Simulation summary

Calculations on L12 Al₃Zr with DFT-r2SCAN yield an electron-phonon resistivity at 300 K of 9.9 μΩ cm. Experimentally, Al3Zr (I4/mmm) has a resistivity of 17 μΩ cm (293 K).
With DFT-r2SCAN, we obtain for double perovskite Ba₂IrO₆Y a mass per unit volume of 7.42 g/cm^3, an energy above the convex hull of competing phases of -54 meV/atom, a cohesive energy of 5.87 eV per atom and a total density of states (TDOS) at EF of 0.30 per eV per atom.
Calculations on N₄ScZr₃ (Pm-3m, cubic) with DFT-r2SCAN yield a signed spin polarisation of the current (majority +, minority −) of 0.0 %.
Calculations on Ca₂Sb₂Sr (P-3m1, trigonal) with DFT-HSE06 yield a calculated lowest direct bandgap of 2.42 eV.